AlCu2Mo (P4mm) by r2SCAN meta-GGA → DOS near E_F (about ±0.2 eV) 0.384 states/eV per atom, average band velocity magnitude at E_F 5.375 10⁵ m/s, direction-averaged ω_p 5.147 eV, ab-plane unscreened plasma frequency 5.511 eV, c-axis Drude plasma frequency 4.328 eV, orientation-averaged ρλ product 11.75 10⁻¹⁶ Ω m²
PdPtTiMg (F-43m) by EAM (force field) → minimum optical phonon frequency ω_min at the Γ point (imaginary modes negative) 115.4 1/cm
BiNa2Cs (Pmmn), P = 1.5 GPa by OFR2 → mean atomic volume 30.9 Å^3/atom
SiC (Imm2), P = 5 GPa by vdW-DF2 → calculated band gap 1.27 eV; vs lab value: SiC (4H, P63mc) at ambient pressure: band gap 3.26 eV (below 5 K)
MgSrSe2 (R3m) by HSE06 hybrid DFT → calculated band gap 3.02 eV
Ag2Cu (P63/mmc) by r2SCAN meta-GGA → ρ(300 K) 3.6 uOhm cm
Nb2LaCaO6 (R32) by HSE06 hybrid DFT → formation energy from the elements -2.81 eV atom⁻¹
rocksalt TaO, cell parameters taken from TaC by r2SCAN meta-GGA (remark: without LO-TO splitting) → highest-frequency Γ mode without LO–TO splitting 203 1/cm